DFT results

Y2NiIr2 intermetallic (space group #15) by DFT-r2SCAN => mean Bader charge (Y) 1.68 e, mean Bader charge (Ni) -0.38 e, mean Bader charge (Ir) -1.49 e
palladium copper arsenide (PdCuAs) (space group #107) by DFT-r2SCAN => wavelength (dip in reflectance) 700 nm, reflectance (dip in reflectance) 51 %
CuSc2(P2O7)2 (space group #14) by DFT-r2SCAN => energy above hull 0.0 meV/atom, cohesive energy 5.77 eV/atom, density 2.87 g/cm³
Cu3NbSe2S2 (space group #35) by DFT-r2SCAN => mean Bader charge (Cu) 0.42 e, mean Bader charge (Nb) 1.63 e, mean Bader charge (Se) -0.65 e, mean Bader charge (S) -0.80 e
TiCoIn intermetallic (space group #63) by DFT-r2SCAN => mean interband ε2 from 800 to 2500 nm 37
V2Cr3 intermetallic (space group #139) by DFT-r2SCAN => resistivity times mean free path along worst axis 20.7 ×10⁻¹⁶ Ω m²
Mg4RhAg2 intermetallic (space group #166) by DFT-r2SCAN => states at the Fermi level per eV per atom of its element (Rh 4d) 0.41, states at the Fermi level per eV per atom of its element (Ag 4d) 0.022
Ti12NiZn3 intermetallic (space group #123) by DFT-r2SCAN => plasma frequency 1.82 eV, rms Fermi velocity 1.45 ×10⁵ m/s, resistivity times mean free path 24.4 ×10⁻¹⁶ Ω m², lowest plasma frequency 1.70 eV, highest plasma frequency 1.87 eV, resistivity times mean free path along best axis 23.1 ×10⁻¹⁶ Ω m²
Ca3PtAu2 intermetallic (space group #65) by DFT-r2SCAN => nearest neighbours (Ca–Pt) 3.03 Å, nearest neighbours (Ca–Au) 3.06 Å
CsH2BrF8 (space group #12) by DFT-r2SCAN => computed least direct gap 4.10 eV
lanthanum copper titanium selenide (La2CuTiSe5) (space group #36) by r2SCAN shifted to the HSE06 gap => refractive index at long wavelengths 3.12, electronic permittivity 9.71, refractive index at 589 nm 3.58, birefringence at long wavelengths 0.078, birefringence at 589 nm 0.068, onset of direct absorption at 1 per μm 1.45 eV
La2PH2I (space group #164) by r2SCAN + SOC => valence spin splitting 0.00 meV, valence spin splitting coefficient α 0.00 eV Å, conduction spin splitting 0.00 meV, conduction spin splitting coefficient α 0.00 eV Å
Rb2LiSbS4 (space group #70) by r2SCAN+rVV10 => nearest neighbours (Sb–S) 2.33 Å, nearest neighbours (Li–S) 2.43 Å, nearest neighbours (Rb–S) 3.51 Å
Rb2Ag2ZrTeS3 (space group #1) by r2SCAN+rVV10 => nearest neighbours (Zr–S) 2.41 Å, nearest neighbours (Ag–S) 2.56 Å, nearest neighbours (Zr–Te) 2.78 Å, nearest neighbours (Rb–S) 3.48 Å
Eu5(BO3)3Cl (space group C2221) by DFT-r2SCAN => computed least direct gap 0.41 eV
Rh2TaIn intermetallic (space group #139) by DFT-r2SCAN => bulk modulus 222 GPa
Sc2FeSn2 (space group C2/m) by DFT-r2SCAN => states at Fermi level with spin-orbit coupling 0.49 per eV per atom
CoP3O9 (space group Pccn) by DFT-HSE06 => sizes of the largest moments within atomic spheres (Co) 3.16 μB
C10H18O6 (space group #14) by r2SCAN+rVV10 shifted to the HSE06 gap => refractive index at 589 nm (at 16° from a) 1.62, refractive index at 589 nm (along b) 1.64, refractive index at 589 nm (at 11° from c) 1.65
yttrium platinum iodide (Y6PtI10) (space group #2) by r2SCAN+rVV10 => electron density of states mass 1.5 m_e, effective density of conduction states at 300 K 4.5e+19 per cm³, distance to the next conduction band 0.11 eV, hole mass 1.7 m_e, hole density of states mass 2.5 m_e, effective density of valence states at 300 K 9.9e+19 per cm³
barium actinium sulfide (Ba5AcS6) (space group #12) by r2SCAN+rVV10 => states at Fermi level with spin-orbit coupling 0.22 per eV per atom
molybdenum aluminum germanide (Mo12AlGe3) (space group #47) by DFT-r2SCAN => states at the Fermi level 0.48 per eV per atom
Mg2Pd4GaSn intermetallic (space group #166) by DFT-r2SCAN => mean Bader basin volume (Mg) 5.4 Å³, mean Bader basin volume (Pd) 20.7 Å³, mean Bader basin volume (Ga) 13.8 Å³, mean Bader basin volume (Sn) 19.1 Å³
MgCu2-type HfMo2 by DFT-r2SCAN => states at Fermi level with spin-orbit coupling 0.47 per eV per atom